DFT results

DFT-HSE06 gives SnK2Te5 [I4/mcm] a computed lowest direct bandgap of 1.06 eV.